First-principles data

transition-state theory on optB88-vdW//r2SCAN+rVV10 predicts that RuO4 adsorbed on a full inhibitor layer of 3-hexyne (bound by hexyne → C6H9* + ½ H2; 2.7 per nm²) on bare Cu(111) slab (1.48 nm² of surface per supercell) (remark: not checked against measurements; the inhibitors move aside, over an unknown barrier; with estimated vibrations) has an Arrhenius E_a for molecular desorption at 250 °C of 2.80 eV, a log10 of the first-order rate constant for molecular desorption in s⁻¹ at 150 °C of -16.4, a log10 of the first-order rate constant for molecular desorption in s⁻¹ at 250 °C of -10.0 and a log10 of the first-order rate constant for molecular desorption in s⁻¹ at 350 °C of -5.6.

LAK + Landauer transport predicts that Mg solute at the Ir Σ5(210)[001] STGB (fcc) (occupying Ir lattice sites, 1.21 solutes per nm²) (remark: the same calculation in r2SCAN missed its lab check on pure metals' clean boundaries; may not be converged) has a ΔRA relative to the clean boundary of 0.082 fΩ m², a Sharvin-corrected specific resistance of 0.566 fΩ m², an electron reflection coefficient R (mean) of 53.4 % and a Landauer–Büttiker conductance per unit area of 0.9420 ×10¹⁵ S/m².

a collision-limit estimate on r2SCAN-D4//PBE0-D3(BJ) with Lindemann falloff gives the gas-phase reaction WOCl → WO + Cl (remark: not checked against measurements; spin-orbit coupling is treated only roughly; a ground state's spin is unsure) an upper bound on the rate constant as log10(k/s⁻¹), 300 °C, 100 Pa N₂ of -34.3.

PBEsol on rescaled r2SCAN geometries predicts that a free-standing 0.68 nm thick (110) film of WSi₂ (I4/mmm, #139) (3 atomic layers thick, top surface covered by an ordered nitrogen overlayer at 5.6 atoms nm⁻², T = 300 K, current ∥ [11̄0]) (remark: not checked against measurements) has a Sharvin conductance per width G_Sh/W at a Fermi-level offset of -0.2 eV of 5.02 G₀/nm, a Sharvin conductance per width G_Sh/W at a Fermi-level offset of -0.1 eV of 5.38 G₀/nm, a Sharvin conductance per width G_Sh/W at a Fermi-level offset of +0.1 eV of 5.78 G₀/nm and a Sharvin conductance per width G_Sh/W at a Fermi-level offset of +0.2 eV of 5.06 G₀/nm.